r²SCAN run on BaCo₂Ga₉ (P6/mmm) finished: density = 6.98 g/cm³, cohesive energy = 3.42 eV/atom, states at Fermi level = 0.139 per eV per atom
r2SCAN+U run on TlMnZrF₇ (Cmcm) finished: density = 5.29 g/cm³, energy above competing phases = -7 meV/atom
GGA-PBE run on BaCa₂I₃Br₃ (P2/m) finished: density = 2.65 g/cm³, energy above competing phases = 41 meV/atom, cohesive energy = 3.42 eV/atom
r²SCAN run on YFe₆Ga₆ (Immm) finished: density = 7.57 g/cm³, energy above competing phases = -4 meV/atom, cohesive energy = 4.06 eV/atom, states at Fermi level = 0.42 per eV per atom